DFT results

Task: estimate the LAK result for C5HfNbTa3 [#8] (remark: doubtful: it includes the strain energy of another functional's geometry).
Answer: E_mix (ref. Ta3Nb2C5 and Ta3Hf2C5, both Cm) -4.933 meV/atom